Simulation summary

When PbSnS<sub>2</sub> (P2<sub>1</sub>/m, #11) is calculated with r2SCAN, of the electrons alone, the birefringence magnitude is 0.266 and the optical index n is 3.475.

We ran DFT (r2SCAN) on Tl<sub>3</sub>SI (P4mm, #99) and found that its crystal density is 6.89 g/cc, its E<sub>hull</sub> (compound itself excluded from the hull) is 160 meV atom⁻¹ and its atomisation energy per atom is 2.51 eV per atom.

We ran r2SCAN+rVV10 on BaMg<sub>2</sub>In<sub>2</sub> (I4/mmm, #139) and found that its crystal density is 4.68 g/cc, its E<sub>hull</sub> (compound itself excluded from the hull) is -20 meV atom⁻¹, its atomisation energy per atom is 2.65 eV per atom and its electronic density of states at the Fermi level N(E<sub>F</sub>) is 0.43 per eV per atom.

We ran DFT (r2SCAN) on TbAgS<sub>2</sub> (P-42<sub>1</sub>m, #113) and found that its mean atomic volume is 22.0 Å³ per atom.

When MnGe<sub>3</sub>Se<sub>4</sub> (R3m, #160) is calculated with r2SCAN+rVV10, the E<sub>hull</sub> (compound itself excluded from the hull) is 64 meV atom⁻¹.

As measured, LiCuS (phase not stated) has an optical gap of 2.5 eV (assuming forbidden direct transition, sputtered film, optical transmission and reflection). We ran hybrid DFT (HSE06) on LiCuS (Cmcm, #63) and found that its calculated E<sub>g</sub> is 2.28 eV.

When smirnite (Bi<sub>2</sub>O<sub>2</sub>(TeO<sub>3</sub>)) is calculated with r2SCAN+D4, the net magnetic moment μ is 0.00 μ_B/atom.

We ran DFT (r2SCAN) on NbRu3H (Pm-3m) and found that its r2SCAN plasma frequency is 7.05 eV, its electrical resistivity of a square nanowire 8 nm wide at 300 K (r2SCAN) is 19.9 μΩ cm, its phonon contribution to the resistivity at 77 K (Ziman formula, r2SCAN meta-GGA) is 1.47 μΩ cm, its temperature coefficient of resistivity (TCR) due to electron-phonon scattering at 300 K, calculated with r2SCAN is 0.381 % per K, its r2SCAN Drude scattering time τ at 300 K is 8.6 fs and its r2SCAN electrical resistivity anisotropy ratio (max/min) is 1.

We ran DFT (r2SCAN) on Hf<sub>3</sub>Zr<sub>3</sub>IrAl<sub>2</sub> (P-62m, #189) and found that its crystal density is 9.48 g/cc, its atomisation energy per atom is 6.12 eV per atom and its electronic density of states at the Fermi level N(E<sub>F</sub>) is 1.024 per eV per atom.

We ran hybrid DFT (HSE06) on CsSb5Te8 (C2/m) and found that its calculated E<sub>g</sub>^dir is 0.86 eV.

Measurements on KN3 (I4/mcm) find a formation enthalpy of -1.4 kJ/mol (298 K). When KN<sub>3</sub> (R-3m, #166) is calculated with r2SCAN+rVV10, the E<sub>form</sub> is -0.20 eV per atom.

When LaNiGe<sub>3</sub> (I4mm, #107) is calculated with DFT (r2SCAN), the E<sub>form</sub> is -0.64 eV per atom.